{"compound": "monoclinic Li2Ni3O6", "space_group": "C2/m, No. 12", "method": "r2SCAN+U", "enthalpy of formation [eV atom⁻¹]": -1.30}
{"compound": "AgUF6", "space_group": "Ia-3", "method": "r2SCAN+U", "enthalpy of formation [eV atom⁻¹]": -3.13}
{"compound": "triclinic Li4AuCl5", "space_group": "P-1, No. 2", "method": "r2SCANh", "enthalpy of formation [eV atom⁻¹]": -1.71}
{"compound": "tetragonal MnTc2N3", "space_group": "P4/mmm, No. 123", "method": "DFT (r2SCAN)", "enthalpy of formation [eV atom⁻¹]": -0.12}